Compound, System, Theory, Remark, Solute–vacancy binding energy for an adjacent Ni vacancy (positive = attraction) [eV]
Na on Ni's site in amorphous Ni50Ta50, mean over sites, RPBE on r2SCAN geometries, not checked against measurements; a learned potential made the glass; only 1 site gave a value; sites were chosen for an easy hop of the host's atom, 0.02
K_Ni in a-Ni50Ta50, mean value over the sites sampled, PBEsol on r2SCAN geometries, not checked against measurements; a learned potential made the glass; some hops differ from the host atom's; only 1 site gave a value; sites were chosen for an easy hop of the host's atom, 0.12
Ta_Ni in a-Ni55W45, mean value over the sites sampled, RPBE on r2SCAN geometries, not checked against measurements; a learned potential made the glass; only 2 sites gave a value; sites were chosen for an easy hop of the host's atom, 0.16